Formula & Space group & Case & Theory & Remark & Result \\
\hline
gallium(III) nitride & - & (Li_Ga–O_N) defect complex, total magnetization (μB): 2 for q = +1, 1 for q = 0 & HISS + one-dimensional multiphonon theory with HSE06 coupling & such values missed their lab check badly, and real capture can be far faster & direct multiphonon capture cross-section at 300 K (hole capture at charge 0) 1.4e-15 cm² \\
rutile stannic oxide & P4₂/mnm & point defect N_O, total magnetization (μB): 2 for q = +3, 1 for q = +2 & HSE06 + one-dimensional multiphonon theory & it has rearranged away from the named sites; one charge is never the lowest (negative U); the repulsion is overstated; such values missed their lab check badly, and real capture can be far faster & direct multiphonon capture cross-section at 300 K (hole capture at charge +2) 2.6e-22 cm²; direct multiphonon capture cross-section at 150 K (hole capture at charge +2) 1.3e-24 cm²; direct multiphonon capture cross-section at 450 K (hole capture at charge +2) 3.3e-21 cm²; direct multiphonon capture coefficient at 300 K (hole capture at charge +2) 2.5e-15 cm³/s; activation energy of the capture cross-section near 300 K (hole capture at charge +2) 0.18 eV \\